At the PBE+D3(BJ) level, a neutral Se vacancy (V_Se) (site 2 of 3) in MoWSe3Te (P3m1) (calculated in a cell of 24 atoms) shows a calculated max. energy gap near E_F of 0.280 eV and a calculated HOMO-LUMO energy gap ΔE_HL of 0.280 eV.
According to LDA, the (11-20) surface plane of CSi2 (P3m1) (4.8 Å slab) (remark: doubtful: it includes the strain energy of another functional's geometry) has a surface formation energy of 1.8 J/m^2.
According to PBE+D3(BJ), Ga2SeS (P3m1) has a lattice parameter along the a axis of 3.693 angstrom and a lattice parameter c of 31.31 angstrom.
At the PBEsol level, the (100) surface plane of Ga5P2As3 (Imm2) (5.9 Å slab) shows an ionization potential (IP) of 5.2 eV.
At the HSE06@PBE level, Al2TeSe (R3m) shows a calculated minimum direct band gap of 2.006 eV.
At the PBE level, the (100) surface plane of Ag2PAs2Br (Pmn2_1) (7.4 Å slab) (remark: doubtful: the cells may differ in a second way, such as a distortion that only some of them made, so their differences needn't come from the stated change) shows an electron affinity (EA) of 4.2 eV.
According to PBE0@PBE, a neutral In-on-Ga antisite in In2GaAlN4 (I-4) (32-atom cell) has a calculated max. energy gap near E_F of 2.618 eV and a calculated HOMO-LUMO energy gap ΔE_HL of 2.618 eV.
At the SevenNet-0 (machine-learned potential) level, N substituting for F in Ag2F (P-3m1) (1 in 9) shows a substitution energy E_sub of 5.7 eV.
At the AM05 level, GeSi3C3Sn (Pm) shows a calculated VBM–CBM gap of 0.0 eV.
At the PBEsol level, Pd substituting for Ti (6-fold site) in HfTiO4 (Cm) (1 in 8) (remark: doubtful: it includes the strain energy of another functional's geometry) shows a substitution energy E_sub of 9.1 eV.
According to PW91, the (11-20) surface of MgZnO2 (R-3m) (4.5 Å film) has an ionization potential (IP) of 4.0 eV.
According to BLYP, a neutral In vacancy (V_In) in magnesium indium aluminum oxide (MgInAlO4) (Imma) (calculated in a cell of 28 atoms) has a total magnetic moment per cell of 3 μ_B and a largest local magnetic moment (spin contribution) of 0.445 μ_B.
At the MS2 level, the (10-10) surface plane of aluminum nitride (AlN) (8.1 Å slab) shows an electron affinity (EA) of 3.0 eV. In experiments on AlN (wurtzite, P63mc), the electron affinity is 1.9 eV (298 K).
At the optB88-vdW level, the (001) surface of rock-salt NbC (Fm-3m) (4.4 Å film) shows a DOS near E_F (about ±0.2 eV) of 0.372 states/eV per atom.
According to r2SCAN, Nb2CN (P3m1) has a DOS near E_F (about ±0.2 eV) of 0.647 states/eV per atom and an average v_F of 3.851 10⁵ m/s.
According to HSE03, the (110) surface plane of B3 aluminum phosphide (5.8 Å slab) has an electron affinity (EA) of 5.0 eV.